## cubic Rb₂NaFeBr₆ [Fm3̄m]
PBEsol results
remark: not the ground state
vt (polycrystal): 1.484 km/s
elastic Debye temperature θD: 157.6 K

## orthorhombic ordered In₀.₈Al₀.₂As₀.₈Sb₀.₂ [Imm2]
r2SCAN results
vt (polycrystal): 2.360 km/s
elastic Debye temperature θD: 256.3 K

## Ba2NiO3F [P4/nmm]
r2SCAN results
vt (polycrystal): 2.632 km/s
elastic Debye temperature θD: 352.8 K

## orthorhombic CaLaGaSn [Amm2]
PBEsol results
vt (polycrystal): 2.342 km/s
elastic Debye temperature θD: 254.1 K

## orthorhombic Cs₂YbBrCl₃ [Cmme]
MACE-MPA-0 (machine-learned potential) results
vt (polycrystal): 1.450 km/s
elastic Debye temperature θD: 141.9 K

## Hf3ZrO8 [Cm]
SevenNet-0+D3(BJ) (machine-learned potential) results
vt (polycrystal): 2.830 km/s
elastic Debye temperature θD: 437.6 K

## orthorhombic TaAu [Cmme]
r2SCAN results
vt (polycrystal): 1.337 km/s
elastic Debye temperature θD: 173.6 K

## orthorhombic SrZn₂O₃ [Immm]
HSEsol results
vt (polycrystal): 3.245 km/s
elastic Debye temperature θD: 471.9 K

## cubic TiS₂ [Pa3̄]
rev-vdW-DF2 results
vt (polycrystal): 3.335 km/s
elastic Debye temperature θD: 427.0 K
experiment: TiS2 (P-3m1): Debye temperature = 234 K (calorimetric, from T^3 term below 7 K, low-temperature heat capacity)

## trigonal Zr₃CrIn₂C₂ [P3m1]
PBEsol results
vt (polycrystal): 3.412 km/s
elastic Debye temperature θD: 441.1 K

## orthorhombic Nb₂Ni [Fmmm]
HSE06 results
vt (polycrystal): 2.692 km/s
elastic Debye temperature θD: 363.6 K

## Gd2MnIr4As3 [P-4m2]
r2SCAN results
vt (polycrystal): 2.224 km/s
elastic Debye temperature θD: 284.9 K